At the r²SCAN+D3(BJ) level, GaBAl6P8 [P1] (remark: doubtful: it includes the strain energy of another functional's geometry) shows an energy of mixing from GaAl3P4 and BAl3P4 in the Cc structure of 5.427 meV/atom.